compound; space group; system; functional; remark; result
amorphous In-Ga-Zn oxide (In:Ga:Zn = 5:1:6); -; "O atom (bonded to 1 In and 3 Zn; 2.51 Å from the defect) at an O vacancy with one H 2.5 Å away (charge -1; as H on metal; the missing O was bonded to 2 In and 2 Zn; the metals nearest to the vacant site are In at 1.6 Å, In at 1.9 Å, In at 2.5 Å, Zn at 2.5 Å and Zn at 2.8 Å)"; r²SCAN; "such values missed their lab check; a learned potential made the glass; it may ionize in a larger cell; metals trap two of the electrons, and in HSE06 such forms are almost never as stable as charge +1; includes a lasting rearrangement of the glass"; "C_Q(¹⁷O) 2.30 MHz; electric-field-gradient (EFG) asymmetry η 0.78"
α-cristobalite SiO2(101) with 4.9 single silanols per nm²; -; "band of the O-H stretch of OH bonded to Hf (the highest in wavenumber of 3 such; one mode per cell) at the reacting site before the step Hf-O-H* + SiMe3(NMe2) → Hf-O-SiMe3* + HNMe2 (earlier: HfCl4 binds at O-H and loses Cl as HCl, then H2O replaces the grafted group's Cl with OH, releasing HCl (three times)), 1.6 nm² cell"; rev-vdW-DF2; not checked against measurements; infrared intensity per cell for polarization perpendicular to the surface 100 km/mol
interstitial P atom beneath the Pd(100) surface; -; 1.6 P atoms/nm², lowest-energy site within 2.15 Å below the surface; rev-vdW-DF2; "a host atom moved far off its site; metastable, as a structure with a displaced host atom lies lower"; "max. host atom displacement 1.28 Å; host strain energy E_strain 1.62 eV"
hydroxylated m-HfO2(-111) with terminal and bridging OH coverages of 2.3 and 2.3 nm⁻²; -; "surface O atom (bonded to Hf, and to Sn of the adsorbate; accepting an H bond from O; level with the adsorbate-free surface's top heavy atom) beside the adsorbed product of the step O-H* + Sn(NMe2)4 → O-Sn(NMe2)3* + HNMe2, adsorbed at a surface density of 0.76 × 10¹⁴ per cm²"; r²SCAN on r²SCAN+rVV10 geometries; the product may have lower forms; "ground-state QTAIM charge of O -1.27 e; Bader charge of O with the core hole (hole charge included) -0.77 e"
a-In-Ga-O (cation ratio In:Ga = 1:1); -; "O atom (bonded to 2 In and 2 Ga; 2.91 Å from the defect) at interstitial H (charge +1; as a hydroxyl; nearest metals Ga at 2.5 Å, In at 2.6 Å, In at 2.9 Å, Ga at 3.1 Å and Ga at 3.2 Å)"; HSE06 on r²SCAN geometries; "such values missed their lab check; a learned potential made the glass; the sign means little, as η is near 1"; C_Q(¹⁷O) -2.43 MHz
Al; Fm-3m; random distribution of Pd on the Al sublattice, N_defects/N_sites = 12.0/100; r²SCAN on PBEsol geometries; -; "approximate percentage of the projected density of states at E_F on Al atoms 62 %; approximate percentage of the projected density of states at E_F on Pd atoms 38 %"
Al(N(CH3)2)F2 adsorbed on Al-terminated NiAl(100); -; -; detailed balance with unit sticking on rev-vdW-DF2; this method missed its lab check on binding energies; "log10(k_d/s⁻¹) for desorption at 200 °C -13.8; log10(k_d/s⁻¹) for desorption at 300 °C -8.2; log10(k_d/s⁻¹) for desorption at 400 °C -4.3"
MgO(100) (clean surface); -; "C atom (in a molecule with no bond to the surface; bonded to 2 H and 2 C; one of 2 alike) of intact adsorbed Ru(EtCp)2, adsorbed at a surface density of 0.71 × 10¹⁴ per cm²"; r²SCAN on r²SCAN+rVV10 geometries; -; "ground-state QTAIM charge of C 0.22 e; Bader charge of C with the core hole (hole charge included) -1.07 e; number of electrons gained by the adsorbate on core-hole formation from Bader analysis, which overestimates the charge transfer 0.07"
SnF4(001); -; reaction Sn* + F* + Hdmae(g) → Sn(dmae)* + HF(g) (dmae = 2-dimethylaminoethoxide) at a top Sn atom (originally bonded to 6 F), 1.65 nm² cell; r²SCAN+rVV10; not checked against measurements; reaction energy ΔE for taking up the ligand -1.44 eV
TaBr5/Si-terminated TaSi2(10-12) with an Cl precoverage of 7.9 nm⁻²; -; periodic surface cell of 1.53 square nanometres; rev-vdW-DF2; "this method missed its lab check on clean surfaces; the surface itself rearranges; the layer rearranges into a lower form than its reference; an adsorbed state may be short-lived; may include a further rebuilding of the surface; the clean surface was searched harder than the layer; it binds differently on the clean surface"; change in adsorption energy relative to the clean surface (positive = weaker binding) 1.71 eV
gaseous RhBr4; -; name: rhodium tetrabromide; binary-encounter-Bethe (BEB) theory on G0W0 levels//ωB97X-D3(BJ); not checked against measurements; "total electron-impact ionization cross section at 70 eV 22.5 Å²; total electron-impact ionization cross section at 100 eV 21.3 Å²; total electron-impact ionization cross section at 200 eV 16.3 Å²; total electron-impact ionization cross section at 500 eV 9.34 Å²; total electron-impact ionization cross section at 1000 eV 5.60 Å²"
amorphous InGaZnO_x (In/Ga/Zn molar ratio 1/4/1); -; "O atom (bonded to 1 In and 2 Ga; 3.04 Å from the defect) at interstitial H (charge -1; as a hydroxyl; nearest metals Ga at 2.5 Å, In at 2.7 Å, In at 2.8 Å, In at 3.2 Å and Ga at 3.2 Å)"; LAK on r²SCAN geometries; "such values missed their lab check; a learned potential made the glass; metals trap two of the electrons, and in HSE06 such forms are almost never as stable as charge +1"; C_Q(¹⁷O) 5.42 MHz
In3AlAs4; P-43m; Li on In's site, an ordered alloy; HSE06; "spin-orbit coupling matters here, and is left out; may be too deep; a charge may not be stable"; "(-/0) defect level above the top of the valence band 0.22 eV; (-/0) defect level below the bottom of the conduction band 0.82 eV; (2-/-) defect level above the top of the valence band 0.39 eV; (2-/-) defect level below the bottom of the conduction band 0.64 eV"
ZrCp(NMe2)3 adsorbed on Ge(100)-(2×1), with one H on each dimer atom; -; coverage 0.78 per nm², reacted: ZrC11H24N3 (with H from the surface, on Ge); HSE06-D3//r²SCAN+rVV10; "not checked against measurements; other products may be lower"; reactive chemisorption energy, gas-phase reference (negative = exothermic) -1.23 eV
amorphous InGaZnO_x (In/Ga/Zn molar ratio 4/1/1); -; "In atom (bonded to 6 O; to 7 O without the defect; 2.30 Å from the defect) at an O vacancy (charge +2; the missing O was bonded to 2 In and 1 Ga; nearest metals Ga at 2.2 Å, In at 2.3 Å, In at 2.4 Å, Zn at 3.0 Å and In at 3.0 Å)"; LAK on r²SCAN geometries; "such values missed their lab check, which had only other elements; a learned potential made the glass; includes a lasting rearrangement of the glass"; C_Q(¹¹⁵In) -130 MHz
TaC; Fm-3m; point defect Mg_Ta; r²SCAN; not checked against measurements; solution energy of Mg relative to bulk Mg and bulk Ta 1.13 eV
tetragonal TiSrO3; I4/mcm; point defect Au_Ti, net magnetization 1 μB (q = -2), 0 μB (q = -3); r²SCAN; "one charge is never the lowest (negative U); depends on the cell's size; may include a distortion of the host itself; this method missed its lab check"; "(3-/2-) defect level above the top of the valence band 1.73 eV; (3-/2-) defect level below the bottom of the conduction band 0.57 eV"
AlSc; Pm-3m; B interstitial migration, P_B2H6 = P_H2 = 1 bar, hypothetical dilute solution with compound formation suppressed; PBEsol + harmonic transition-state theory on rescaled r²SCAN geometries and vibrations; "not checked against measurements; the whole cell distorts at a saddle, so it may depend much on the cell's size"; "log10 permeability in atoms/(m·s) at 100 °C 5.8; log10 permeability in atoms/(m·s) at 400 °C 15.5"
reaction SiClN(C(CH3)(NCH3))(CH3)* → SiN(C(CH3)(NCH3))(CH3)* + Cl* on Ni/Si-terminated NiSi(010) (axes b < a < c); -; -; optB88-vdW//rev-vdW-DF2; the same calculation in rev-vdW-DF2 missed its lab check; forward barrier E_a,fwd, referenced to the adsorbed reactant 0.41 eV
Cu4 cluster adsorbed on the clean (001) surface of monoclinic WO3; -; lowest-energy isomer identified, without surface reaction; HSE06+D3(BJ)//r²SCAN+rVV10; "the same calculation in r2SCAN+rVV10 missed its lab check; the program warned about an electronic state"; "binding energy per atom relative to isolated adatoms (positive = bound) -0.15 eV; E_bind per atom, free-atom reference (positive = stable) 2.52 eV; E_2 + E_2 − E_N (adsorbed clusters, N the total number of atoms) 0.86 eV"
diffusion of the pair of substitutional W and a vacancy on Rh sites in bulk CsCl-type RhAl; -; -; r²SCAN; not checked against measurements; migration energy 3.80 eV
a-In-Ga-O (cation ratio In:Ga = 3:1); -; "O atom (bonded to 4 In; 3.45 Å from the defect) at an O vacancy (charge 0; the missing O was bonded to 3 In; nearest metals In at 1.6 Å, In at 2.2 Å, In at 2.6 Å, In at 2.8 Å and Ga at 3.0 Å)"; LAK on r²SCAN geometries; "such values missed their lab check; a learned potential made the glass"; C_Q(¹⁷O) -1.16 MHz
surface obtained by adding 3.4 HBr units per nm² to clean Si(100) with p(2×2) dimer buckling; -; recoil ejection of SiBr from the surface, recoil: 19.03 eV to whole SiBr, direction: outward normal, Si-Si bonds to surface: 3, depth of group's Si below highest atom: 2.07 Å, cell: 1.18 nm², temperature: 0 K, one trajectory; r²SCAN molecular dynamics; -; "rise in potential energy 9.03 fs into the simulation 0.93 eV; rise in potential energy 18.41 fs into the simulation 2.67 eV; rise in potential energy 28.05 fs into the simulation 4.40 eV; rise in potential energy 38.02 fs into the simulation 5.59 eV; rise in potential energy 50.14 fs into the simulation 6.62 eV; rise in potential energy 61 fs into the simulation 7.48 eV"
zircon (ZrSiO4); -; Y_Zr–F_O complex, charge +1, spin 1/2, about C1 symmetry, nucleus: Zr with 8 O at 2.07 to 2.31 Å, 2.2 Å from the atom with the most spin; HSE06; "the isotropic part is numerically unsure by about 3 MHz; the isotropic part lacks core polarization"; isotropic ⁹¹Zr HFCC 11.3 MHz